DFT results

Q: What does r²SCAN give for the monoclinic P21/c phase of HfO$_2$ with 50% of its cations replaced by Zr plane by plane in adjacent cation planes normal to a of the polar phase (no external stress, supercell composition Hf$_{16}$Zr$_{16}$O$_{64}$) (remark: not checked against measurements)?
A: The energy relative to the polar Pca21 phase is -55.8 meV per formula unit.

Task: estimate the r²SCAN+rVV10//rev-vdW-DF2 result for *CH$_4$ → *CH$_3$ + *H on NiSi$_2$(111) (Si-terminated) (remark: the same calculation in rev-vdW-DF2 missed its lab check).
Answer: activation barrier from the adsorbed reactant 1.58 eV and energy of the transition state relative to the gas-phase reactant 1.46 eV

Q: What does r²SCAN+rVV10 give for CH$_4$ on the fluorinated (001) surface of monoclinic HfO$_2$ carrying 7.6 bridging F atoms per nm² (molecular adsorption, coverage 0.95 nm⁻²) (remark: one of several forms of this termination; the surface is metastable, as it has a lower form)?
A: The shortest bond from adsorbate C to surface Hf is 3.07 Å and the largest change in C-H bond length on adsorption is 0.008 Å.

Task: estimate the optB88-vdW//r²SCAN+rVV10 result for the reaction MoF6 → MoF5* + F* at a full inhibitor layer of bis(dimethylamino)dimethylsilane (bound by SiMe2(NMe2)2 → SiC4H12N* + C2H6N*; 1.3 per nm²) on clean W(110) (1.48 nm² supercell) (remark: not checked against measurements; an unconfirmed saddle; other bonds change too; the inhibitors move aside, over an unknown barrier).
Answer: transition-state energy (relative to the separated reactants) -2.48 eV, activation barrier (from the adsorbed state) 0.06 eV and shift of the transition-state energy by the inhibitor (inhibited less uninhibited surface, each at its best site) 0.22 eV

Task: estimate the transition-state theory on rev-vdW-DF2//r²SCAN+rVV10 result for the reaction [C2H3O2]* + MoOCl4 → Cl* + [C2H3O2]MoOCl3* at a full inhibitor layer of acetic acid (bound by AcOH + OH* → C2H3O2* + H2O; 5.4 per nm²) on amorphous Al$_2$O$_3$ with 7.2 OH per 100 Å² of surface (lateral cell area 1.11 nm², under 10 Pa of gas) (remark: not checked against measurements; an unconfirmed saddle; one patch of a glass that a learned potential made; other bonds change too; the product can fall back, so it assumes a further step that takes 1 s; the reference layer relaxed to a lower form; the slab has a lower form; with estimated vibrations).
Answer: log10 of the net rate per site in s⁻¹, ignoring competing reactions (250 °C) -19.8, log10 of the net rate per site in s⁻¹, ignoring competing reactions (400 °C) -18.4 and log10 of the net rate per site in s⁻¹, ignoring competing reactions (550 °C) -17.5

Task: estimate the r²SCAN on r²SCAN+rVV10 geometries result for an O atom (bonded to H and C) of intact adsorbed acetic acid on bare Ge(100), with buckled dimers (p(2×2)) (coverage 0.78 per nm²) (remark: less sure, as electrons probably drifted into a level that the hole pulls down).
Answer: Bader charge of O (with the core hole, counting its charge) -0.77 e and adsorbate's gain of Bader electrons with the core hole (which overstates the charge transfer) 0.41

Q: What does TASK on r²SCAN geometries give for diamond-cubic Ge (Fd-3m) with 3.12% of its atoms replaced by Sb (1.4×10²¹ cm⁻³) (periodic arrangement of neutral dopant atoms, undoped bulk r2SCAN cell dimensions, without spin-orbit coupling, E$_{CBM}$ evaluated at L) (remark: the same calculation in HSE06 missed its lab check; the sampled k-points may miss some valleys)?
A: The Fermi level above the valence band edge is 1.311 eV, the rise of the absorption edge is 0.655 eV, the optical effective mass of the electrons is 0.194 m_e and the unscreened plasma energy is 3.11 eV.

Q: What does ωB97M-V//ωB97X-D3(BJ) give for gaseous ZrCp2 (name: bis(cyclopentadienyl)zirconium)?
A: The Zr 4d share of the extra electron's orbital in the relaxed anion is 57 %, the Zr 5s share of the extra electron's orbital in the relaxed anion is 18 %, the C 2p share of the extra electron's orbital in the relaxed anion is 14 %, the share of the extra electron's orbital in the relaxed anion that lies outside the free atoms' occupied shells is 12 % and the root-mean-square radius of the extra electron's orbital in the relaxed anion is 2.3 Å.

Task: estimate the optB88-vdW//rev-vdW-DF2 result for CHNH* → CNH* + H* on the Mo/N-terminated β-Mo$_2$N(001) surface (remark: the same calculation in rev-vdW-DF2 missed its lab check).
Answer: activation barrier from the adsorbed reactant 0.65 eV

Q: What does r²SCAN+rVV10 give for wurtzite Al0.75Sc0.25N with Si on 6.25% of the cation sites and compensating vacancies on 2.08% of the cation sites ((0001) film at +2% biaxial strain, one quasi-random Al32Sc12Si3N48 cell)?
A: The effective coordination number of N is 3.6 and the mean bond length of N is 1.927 Å.

Task: estimate the ωB97M-V//r²SCAN+rVV10 result for the etch step (*Si)SiCl3 → *SiCl + SiCl2(g) (SiCl2 leaving; once the site has reacted with 2 HCl) on (2×1)-reconstructed Si(100) carrying one Cl on every dimer atom (1.18 nm² surface cell) (remark: not checked against measurements; includes the strain of a crowded layer).
Answer: reaction energy (to the adsorbed products, before desorption) 0.84 eV

Q: What does PBE0-D3(BJ)//ωB97X-D3(BJ) give for the gas-phase dissociative ionization e⁻ + FeF3 → FeF2 + F⁺ + 2 e⁻ (remark: not checked against measurements)?
A: The thermochemical threshold energy at 0 K is 20.87 eV.